DFT results

Crystal & Space group & Method & Result \\
\hline
Ba$_{3}$IrZn & P2$_{1}$/m & r²SCAN+rVV10 & mean atoms-in-molecules (AIM) charge on Ba 0.91 e; mean atoms-in-molecules (AIM) charge on Ir -1.85 e; mean atoms-in-molecules (AIM) charge on Zn -0.86 e \\
Ca$_{2}$Ge$_{2}$Bi & Cmmm & r²SCAN+rVV10 & ΔH$_{f}$ -0.66 eV/atom \\
TlCaUBr$_{6}$ & P$\bar{3}$1c & r²SCAN+U & m$_{e}$* 2.60 m₀ \\
LaMg$_{4}$Co & Pmma & r2SCAN meta-GGA & ratio of absorption cross-section to particle volume for a small sphere suspended in water at wavelengths of 400 to 700 nm 18 μm²/μm³; ratio of absorption cross-section to particle volume for a small sphere suspended in water at wavelengths of 700 to 1350 nm 5.4 μm²/μm³ \\
NaCd$_{2}$InO$_{4}$ & I$\bar{4}$2m & r2SCAN meta-GGA & density of states effective mass for electrons 0.21 m₀; conduction-band effective DOS at 300 K 2.4e+18 cm⁻³; ΔE to next CB 4.73 eV; hole mass 2.1 m₀; m$_{dh}$* 3.6 m₀; effective density of states in the valence band at 300 K 1.7e+20 cm⁻³ \\
Sr2MgIr4Ga3 & P-4m2 & r2SCAN meta-GGA & electric field gradient V$_{zz}$ at Sr -0.46 ×10²¹ V/m²; asymmetry parameter of the electric field gradient at Sr 0.18; absolute value of the nuclear quadrupole coupling constant of strontium 3.40 MHz; Sr NQR frequency ν$_{NQR}$ (highest line) 0.566 MHz; electric field gradient V$_{zz}$ at Mg 0.24 ×10²¹ V/m²; asymmetry parameter of the electric field gradient at Mg 0.00 \\
Ag6In2Al & C2/c & r2SCAN meta-GGA & Drude plasma energy ħΩ_p 6.77 eV; root mean square (RMS) electron velocity on the Fermi surface 10.7 ×10⁵ m/s; ρ·λ 12.2 ×10⁻¹⁶ Ω m²; lowest plasma frequency ω$_{p}$ 5.97 eV; maximum plasma energy ħω_p 7.38 eV; ρλ along the most favorable axis 10.8 ×10⁻¹⁶ Ω m² \\
RbGaAs & C2/m & r²SCAN+rVV10 & hole mass 8° off the a-axis 0.30 m₀; hole effective mass along the b axis 1.2 m₀; hole effective mass at 8 degrees from the direction perpendicular to the ab plane 1.7 m₀ \\
Zr3AsP2 & P63/mmc & r2SCAN meta-GGA & ratio of absorption cross-section to particle volume for a small sphere suspended in water at wavelengths of 400 to 700 nm 21 μm²/μm³; ratio of absorption cross-section to particle volume for a small sphere suspended in water at wavelengths of 700 to 1350 nm 5.4 μm²/μm³ \\
Nd$_{5}$Ir$_{2}$ & C2/c & r2SCAN meta-GGA & orbital-resolved DOS at E$_{F}$ for Nd 5d (eV⁻¹ per Nd atom) 1.01; orbital-resolved DOS at E$_{F}$ for Ir 5d (eV⁻¹ per Ir atom) 0.27 \\
Li2TiV2S6 & C2/m & HSE06 hybrid DFT & computed minimum vertical gap between the valence and conduction bands 0.96 eV \\
KIrF$_{5}$ & C2/c & HSE06 hybrid DFT & computed energy gap 2.50 eV \\